DFT results

r2SCAN+rVV10 with HSE06 band edges gives Sr2B2O5(001) (P21/c) on AlP(110) (F-43m) a hole barrier from Sr2B2O5 into AlP of -3.88 eV and an electron barrier from AlP into Sr2B2O5 of 0.0227 eV.
r2SCAN+rVV10 with HSE06 band edges gives GaF3(0001) (R-3c) on MoTe2(0001) (P63/mmc) a hole barrier from GaF3 into MoTe2 of -7.48 eV and an electron barrier from MoTe2 into GaF3 of -0.926 eV.
r2SCAN+rVV10 with HSE06 band edges gives MnO2(100) (P42/mnm) on GeO2(100) (P42/mnm) a hole barrier from MnO2 into GeO2 of 0.383 eV and an electron barrier from GeO2 into MnO2 of -1.59 eV.
r2SCAN+rVV10 with HSE06 band edges gives Th2N2Te(103) (I4/mmm) on BaZrO3(110) (Pm-3m) a hole barrier from Th2N2Te into BaZrO3 of 2.88 eV and an electron barrier from BaZrO3 into Th2N2Te of 0.251 eV.
r2SCAN+rVV10 with HSE06 band edges gives BeO(10-10) (P63mc) on InP(100) (F-43m) a hole barrier from BeO into InP of -3.51 eV and an electron barrier from InP into BeO of 4.70 eV.
r2SCAN+rVV10 with HSE06 band edges gives MgS(100) (Fm-3m) on Ba2ZnBi2(010) (Ibam) a hole barrier from MgS into Ba2ZnBi2 of -2.76 eV and an electron barrier from Ba2ZnBi2 into MgS of 1.04 eV.
r2SCAN+rVV10 with HSE06 band edges gives Fm-3m MgO(100) on Pna21 LiB3O5(100) a hole barrier from MgO into LiB3O5 of 1.79 eV and an electron barrier from LiB3O5 into MgO of 0.0652 eV.
r2SCAN+rVV10 with HSE06 band edges predicts that PbSe(100) (Fm-3m) on BeO(10-10) (P63mc) has a hole barrier from PbSe into BeO of 3.77 eV and an electron barrier from BeO into PbSe of -5.52 eV.
r2SCAN+rVV10 with HSE06 band edges predicts that InN(10-10) (P63mc) on BN(0001) (P63/mmc) has a hole barrier from InN into BN of 0.997 eV and an electron barrier from BN into InN of -3.84 eV.
r2SCAN+rVV10 with HSE06 band edges predicts that F-43m YNiSb(110) on Fm-3m LiBr(110) has a hole barrier from YNiSb into LiBr of 4.29 eV and an electron barrier from LiBr into YNiSb of -1.45 eV.
r2SCAN+rVV10 with HSE06 band edges gives NaF(100) (Fm-3m) on TiPtSn(110) (F-43m), lattice match 2 a hole barrier from NaF into TiPtSn of -6.00 eV and an electron barrier from TiPtSn into NaF of 1.63 eV.
r2SCAN+rVV10 with HSE06 band edges gives Ba4Ta2O9(0001) (P63/m) on CaAl4O7(11-1) (C2/c) a hole barrier from Ba4Ta2O9 into CaAl4O7 of 0.710 eV and an electron barrier from CaAl4O7 into Ba4Ta2O9 of 0.430 eV.
r2SCAN+rVV10 with HSE06 band edges predicts that I-42d CuGaSe2(110) on I4/mmm Na2HgO2(110) has a hole barrier from CuGaSe2 into Na2HgO2 of 2.29 eV and an electron barrier from Na2HgO2 into CuGaSe2 of 0.866 eV.
r2SCAN+rVV10 with HSE06 band edges predicts that P-4m2 Ga2AsP(100) [zincblende (110)] on Cmcm BaPdS2(110) has a hole barrier from Ga2AsP into BaPdS2 of 0.390 eV and an electron barrier from BaPdS2 into Ga2AsP of 0.947 eV.
r2SCAN+rVV10 with HSE06 band edges gives CaO(100) (Fm-3m) on Rb2Se(111) (Fm-3m) a hole barrier from CaO into Rb2Se of -0.946 eV and an electron barrier from Rb2Se into CaO of 1.73 eV.
r2SCAN+rVV10 with HSE06 band edges predicts that Sb2Se3(100) (Pnma) on SrN6(011) (Fddd) has a hole barrier from Sb2Se3 into SrN6 of 1.37 eV and an electron barrier from SrN6 into Sb2Se3 of -2.21 eV.
r2SCAN+rVV10 with HSE06 band edges gives Rb2S(111) (Fm-3m) on Si(110) (Fd-3m), lattice match 2 a hole barrier from Rb2S into Si of -0.0394 eV and an electron barrier from Si into Rb2S of 1.80 eV.
r2SCAN+rVV10 with HSE06 band edges predicts that Y2SiO5(20-1) (C2/c) on Y2GeO5(20-1) (C2/c) has a hole barrier from Y2SiO5 into Y2GeO5 of -0.151 eV and an electron barrier from Y2GeO5 into Y2SiO5 of 0.547 eV.
r2SCAN+rVV10 with HSE06 band edges predicts that CdTe(110) (F-43m) on YNiBi(110) (F-43m) has a hole barrier from CdTe into YNiBi of -1.45 eV and an electron barrier from YNiBi into CdTe of -0.378 eV.
r2SCAN+rVV10 with HSE06 band edges predicts that CuGaO2(01-12) (R-3m) on BN(110) (F-43m) has a hole barrier from CuGaO2 into BN of 1.86 eV and an electron barrier from BN into CuGaO2 of -1.49 eV.
r2SCAN+rVV10 with HSE06 band edges gives Mg3P2O8(011) (P21/c) on ZnWO4(110) (P2/c), lattice match 2 a hole barrier from Mg3P2O8 into ZnWO4 of -0.00375 eV and an electron barrier from ZnWO4 into Mg3P2O8 of 2.89 eV.
r2SCAN+rVV10 with HSE06 band edges predicts that GaN(0001)A (P63mc) on GaSe(0001) (P63/mmc) has a hole barrier from GaN into GaSe of -2.25 eV and an electron barrier from GaSe into GaN of -0.844 eV.
r2SCAN+rVV10 with HSE06 band edges predicts that RbErO2(0001) (R-3m) on MoTe2(0001) (P63/mmc) (remark: 4f levels left out) has a hole barrier from RbErO2 into MoTe2 of 0.107 eV and an electron barrier from MoTe2 into RbErO2 of 3.99 eV.
r2SCAN+rVV10 with HSE06 band edges predicts that LiTa3O8(110) (C2/c) on InGaAs2(100) (P-4m2) [zincblende (110)], lattice match 2 has a hole barrier from LiTa3O8 into InGaAs2 of -3.50 eV and an electron barrier from InGaAs2 into LiTa3O8 of 0.846 eV.
r2SCAN+rVV10 with HSE06 band edges predicts that ScNiBi(110) (F-43m) on Ca2Si(011) (Pnma) has a hole barrier from ScNiBi into Ca2Si of 0.359 eV and an electron barrier from Ca2Si into ScNiBi of -0.113 eV.
r2SCAN+rVV10 with HSE06 band edges gives BiO2(001) (C2/c) on BiVO4(11-1) (C2/c) a hole barrier from BiO2 into BiVO4 of -1.32 eV and an electron barrier from BiVO4 into BiO2 of -2.15 eV.
r2SCAN+rVV10 with HSE06 band edges predicts that MgSiN2(010) (Pna21) on WS2(0001) (P63/mmc) has a hole barrier from MgSiN2 into WS2 of -0.906 eV and an electron barrier from WS2 into MgSiN2 of 3.18 eV.
r2SCAN+rVV10 with HSE06 band edges gives F-43m AlAs(110) on R-3m Sr3V2O8(01-15), fit 2 a hole barrier from AlAs into Sr3V2O8 of 3.53 eV and an electron barrier from Sr3V2O8 into AlAs of 0.278 eV.
r2SCAN+rVV10 with HSE06 band edges gives Ba2HfS4(001) (I4/mmm) on AlAs(100) (F-43m) a hole barrier from Ba2HfS4 into AlAs of -1.80 eV and an electron barrier from AlAs into Ba2HfS4 of -2.15 eV.
r2SCAN+rVV10 with HSE06 band edges gives Mg2Si(111) (Fm-3m) on GeSb2Te4(0001) (R-3m), lattice match 2 a hole barrier from Mg2Si into GeSb2Te4 of 0.380 eV and an electron barrier from GeSb2Te4 into Mg2Si of 0.690 eV.
r2SCAN+rVV10 with HSE06 band edges gives BaPbO3(001) (Imma) on InGaAs2(100) (P-4m2) [zincblende (110)] a hole barrier from BaPbO3 into InGaAs2 of -1.34 eV and an electron barrier from InGaAs2 into BaPbO3 of -1.38 eV.
r2SCAN+rVV10 with HSE06 band edges predicts that LaAlO3(110) (Pm-3m) on Y2O3(110) (Ia-3) has a hole barrier from LaAlO3 into Y2O3 of -0.148 eV and an electron barrier from Y2O3 into LaAlO3 of -0.958 eV.